| Formula | Space group | Case | experiment | Functional | Remark | ΔH$_{f}$ [eV atom⁻¹] |
|---|---|---|---|---|---|---|
| rhombohedral Ag1 Cu1 Ni4 Sn2 | R$\bar{3}$m | - | - | PBEsol | - | -0.14 |
| Ti2SnGeO8 | Cmm2 | - | - | MACE-MPA-0 (machine-learned potential) | - | -2.45 |
| ZrTaC | P3m1 | - | - | WC | - | -0.61 |
| monoclinic zirconium oxide | - | - | formation enthalpy = -258.1 kcal/mol (monoclinic) | PBE | doubtful: it includes the strain energy of another functional's geometry | -3.42 |
| tetragonal Al1 Co1 Ni1 Ti1 | P4mm | - | - | PBEsol | doubtful | -0.51 |
| Ge2Si3C5 | R3m | - | - | PBEsol | - | 0.21 |
| tetragonal Bi2 Cd1 Pb1 | P$\bar{4}$m2 | - | - | PBEsol | - | 0.06 |
| rhombohedral Bi2 Ni2 S3 Se3 | R3 | - | - | optB88-vdW | - | -0.28 |
| orthorhombic Pb3 Te4 Zn1 | Cmmm | - | - | PBEsol | - | -0.27 |
| BaPd2As2 | I4/mmm | started as C2/m | - | SevenNet-l3i5 (machine-learned potential) | - | -0.80 |
| monoclinic B1 Fe2 Sb1 | P2$_{1}$ | - | - | PBE | - | 0.19 |
| tetragonal Ga1 In2 N4 Sc1 | I$\bar{4}$ | - | - | PBE | doubtful: it includes the strain energy of another functional's geometry | -0.57 |